{"formula": "rhombohedral ordered Cd0.4Hg0.2Zn0.4Se", "sg": "R3m", "case": "(11-20)-oriented surface, 4.2 Å slab", "xc": "DFT (PBEsol)", "conduction band minimum below the vacuum level [eV]": 3.86}
{"formula": "tetragonal Ni1 Pt1 Ta4", "sg": "P4/mcc", "xc": "r²SCAN+rVV10", "DOS within ~0.4 eV of EF [states/eV per atom]": 0.801}
{"formula": "monoclinic Ca3 Ni8 Y1", "sg": "Cm", "case": "V_{Ca}⁰ (next to 3 Ca, 12 Ni and 1 Y), 36 atoms per supercell, pure elements as reference", "xc": "HSE06 hybrid DFT", "remark": "doubtful: it includes the strain energy of another functional's geometry", "defect formation energy [eV]": 0.24}
{"formula": "F2 I2 O6 Sn1", "case": "Cl_{O} (site 1 of 3) in a sheet, on 1 of 18 sublattice sites", "xc": "WC", "remark": "doubtful", "ionization potential [eV]": 6.03}
{"formula": "tetragonal As1 S1 U1", "sg": "P4/nmm", "experiment": "a = 3.878, c = 8.164 Å (PbFCl type, X-ray diffraction)", "xc": "DFT (PBEsol)", "lattice constant a [Å]": 3.800, "c-axis length [Å]": 7.932}
{"formula": "tetragonal Cu1 Pt6 Zr1", "sg": "P4/mmm", "case": "V_{Zr}⁰, periodic cell with 32 atoms", "xc": "r2SCAN meta-GGA", "DOS within ~0.4 eV of EF [states/eV per atom]": 0.825}
{"formula": "orthorhombic Ag1 Au3 Cr2 Pd2", "sg": "Fmmm", "xc": "SevenNet-l3i5 (machine-learned potential)", "V/N [Å³/atom]": 16.8}
{"formula": "orthorhombic B1 Nb1 W1", "sg": "Cmcm", "case": "(001)-oriented surface, 6.3 Å slab", "xc": "DFT (PBEsol)", "γ_surf [J m⁻²]": 3.88}